Calculated properties

Calculations on the recoil ejection of H from the surface of initially clean W(110) with 10.6 H atoms added per nm² (one trajectory with 3.454 eV imparted along the outward normal to the topmost atom, H, held to the surface by 3 H-W bonds, 0.85 nm² surface cell at 0 K) with r²SCAN molecular dynamics yield a rise of the H (at 2.15 fs) of 0.54 Å, a rise of the H (at 4.65 fs) of 1.06 Å, a rise of the H (at 7.95 fs) of 1.58 Å, a rise of the H (at 12.65 fs) of 2.06 Å and a rise of the H (at 18.82 fs) of 2.51 Å. With r²SCAN molecular dynamics, we obtain for the recoil ejection of H from the surface of initially clean Mo(110) with 1.2 H atoms added per nm² (one trajectory with 3.258 eV imparted along the outward normal to the topmost atom, H, held to the surface by 3 H-Mo bonds, 0.84 nm² surface cell at 0 K) a rise of the H (at 2.21 fs) of 0.54 Å, a rise of the H (at 4.76 fs) of 1.07 Å, a rise of the H (at 7.48 fs) of 1.50 Å, a rise of the H (at 12.16 fs) of 2.02 Å and a rise of the H (at 18.98 fs) of 2.53 Å.